With PET-MAD, in a cluster expansion on structures that the potential relaxed and DFT didn't, we obtain for cubic MgZrIr2 (Fm-3m, no. 225) (pair: Mg Zr) an order–disorder Tc (MLIP cluster expansion) of 1740 K, a temperature of complete disorder from a cluster expansion fitted to a machine-learned potential of 1840 K, an antisite concentration at 1000 K from a cluster expansion fitted to a machine-learned potential of 0.5 % and an energy of ordering from the cluster expansion of a machine-learned force field of 61 meV/atom.